DFT results

trigonal TiTe₂(0001)/C49 ZrSi₂(010) stack by r2SCAN+rVV10 → work of separation 1.40 J/m², shortest distance across 2.86 Å, contact potential 0.886 eV
hexagonal ScB₂(101̄1) deposited on tetragonal CuBSe₂(101) by r2SCAN+rVV10 with HSE06 band edges (remark: this method failed a lab check: a barrier's change between two metals on one substrate) → electron barrier 1.56 eV, hole barrier 0.782 eV
tetragonal Al1 La1 O6 Sc1 Y1 (space group P4₂) by DD-r2SCANH with spin-orbit coupling → theoretical band gap 7.03 eV
tetragonal Na₃CuTa₄O₁₂ (sodium copper tantalum oxide) (space group P4₂/nmc) by DFT-r2SCAN → density 7.63 g/cm³, energy above competing phases 31 meV/atom, cohesive energy 6.38 eV/atom
Fm-3m Mg2Si(111) on Fm-3m Be2C(111) by r2SCAN+rVV10 → work of separation 0.616 J/m², shortest distance across 2.52 Å, interface dipole -0.0249 eV
trigonal MgBr₂(0001) on cubic BeS(111)A, fit 4 by r2SCAN+rVV10 with HSE06 band edges → valence offset (film less substrate) -1.78 eV, conduction offset (film less substrate) -0.403 eV
wurtzite cadmium sulphide (space group P6₃mc) by r2SCAN+rVV10 → magnetic moment 0.00 μB per atom
monoclinic Ca₂PbHfO₆ (calcium lead hafnium oxide) (space group P2₁/c), partner: Ag(111) by DFT-r2SCAN → work of adhesion to Ag(111) by r2SCAN 1.01 J/m², wetting ratio with Ag(111) by r2SCAN 0.56, energy of the interface with Ag(111) by r2SCAN 1.13 J/m²
LiYF₄(101) with an Y(0001) overlayer by r2SCAN+rVV10 (remark: this method failed a lab check: a work of adhesion's change between two substrates) → work of separation 0.860 J/m², work of adhesion (at most twice the metal's surface energy) 0.860 J/m², contact angle 107 degrees
cubic ZrC(100)/hexagonal PdTe(101̄1) stack, fit 3 by r2SCAN+rVV10 → work of separation 1.90 J/m², shortest distance across 2.05 Å, contact potential -0.825 eV
cubic SrTiO₃(100)/chalcopyrite CaGeN₂(001) stack by r2SCAN+rVV10 → work of separation 2.38 J/m², shortest distance across 1.79 Å, interface dipole -0.0400 eV
tetragonal zirconia-structured ZrO₂(001) with an Au(001) overlayer by r2SCAN+rVV10 → spacing 2.24 Å
cubic YB₁₂(100)/4H SiC(112̄0) stack by r2SCAN+rVV10 → shortest distance across 1.58 Å, interface dipole -0.0948 eV
α-W(110)/orthorhombic Ni₂Si(001) stack, fit 3 by r2SCAN+rVV10 → work of separation 4.79 J/m², shortest distance across 2.43 Å, contact potential 0.456 eV
Al₀.₅Ba₀.₅O₁.₀₇N₀.₁₂ gate dielectric on GaN by r2SCAN with hybrid band edges (remark: a learned potential made the glass; this method failed a lab check: barrier for electrons) → electron barrier 1.57 eV
Pm-3m CsBr(110) on R-3m CsICl2(01-12) by r2SCAN+rVV10 with HSE06 band edges → valence offset (film less substrate) 0.273 eV, conduction offset (film less substrate) 2.63 eV